Calculated properties

We ran PBEsol on Y$_{3}$ScO$_{6}$ in R$\bar{3}$ (-2% [11$\bar{2}$0] uniaxial strain) and found that its energy relative to the unstrained cell is 3.294 meV/atom and its uniaxial stress, positive in tension is -3.788 GPa.
We ran vdW-DF on Au$_{2}$CuAl$_{3}$ in P$\bar{3}$m1 and found that its density of states within about 0.2 eV of the Fermi level is 0.303 states/eV per atom.
When W$_{3}$NbRh$_{2}$ in Fmm2 is calculated with PBEsol, the volume is 15.8 Å³ per atom.
We ran PET-OMAD-S (machine-learned potential) on Ti$_{4}$TaV$_{3}$C$_{4}$ in R3m (remark: doubtful: the cell is unstable against strain in DFT) and found that its bulk modulus is 169 GPa.
When Zr$_{2}$GaC in P6$_{3}$/mmc is calculated with r2SCAN, the density of states within about 0.2 eV of the Fermi level is 0.321 states/eV per atom.
We ran DD-r2SCANH on CuGaCl$_{4}$ in I$\bar{4}$ (-2% (001) biaxial strain) and found that its calculated smallest direct gap is 5.513 eV.
We ran HSE06 on elpasolite cesium silver bismuth bromide (+1% (001) biaxial strain) and found that its density is 4.696 g/cm³, its mean distance to the nearest neighbour is 3.078 Å, its shortest distance from Ag to its first shell of neighbours is 2.804 Å, its longest distance from Ag to its first shell of neighbours is 2.902 Å and its strain normal to the (001) plane is -0.883 %.
When RuCoNiAl$_{3}$ in P4mm (+2% (110) biaxial strain, out-of-plane dimension fixed) is calculated with rMS-RPBEl, the density of states within about 0.2 eV of the Fermi level is 0.363 states/eV per atom, the energy relative to the unstrained cell is 12.84 meV/atom and the mean in-plane stress, positive in tension is 8.185 GPa.